formula & space group & observed & method & remark & bulk elastic modulus [GPa] \\
\hline
chalcopyrite CuGaS2 & - & bulk modulus = 94 GPa (chalcopyrite) & DFT (r2SCAN) & - & 86 \\
stannite ZnAg2SnTe4 & - & - & MACE-MPA-0 (machine-learned potential) & - & 35 \\
CsGaSe2 (cesium gallium selenide) & C2/c & - & MACE-MPA-0 (machine-learned potential) & - & 13 \\
GeHfO3 & P21/m & - & PET-OMat-S (machine-learned potential) & - & 78 \\
L21 TiPd2In & - & - & DFT-PBEsol & - & 163 \\
Sr2Zn4AlInSi2 & C2 & - & DFT (r2SCAN) & - & 64 \\
AlInSi2O7 & C2 & - & DFT-PBEsol & - & 173 \\
Pb3Ge4 (lead germanide) & R-3m & - & DFT-PBEsol & - & 43 \\
BaSr2FeO5 (barium strontium iron oxide) & Immm & - & DFT-PBEsol & doubtful & 112 \\
KNa3Te2 & P-4m2 & - & PET-OMat-S (machine-learned potential) & - & 18 \\
SrCaAlNbO6 & F-43m & - & AM05 & - & 179 \\
Li2HgSiTe4 & I-42m & - & PET-OMat-S (machine-learned potential) & - & 25 \\
Pb2CdO2ICl & Cm & - & DFT (LDA) & - & 30 \\
PdTeO4 & C2/c & - & DFT-PBEsol & - & 33 \\
Mn-Pd compound MnPd5 & Cmmm & - & DFT-PBEsol & - & 187 \\
Ag4Cu4BiSb3 & P-43m & - & hybrid DFT (HSE06) & - & 77 \\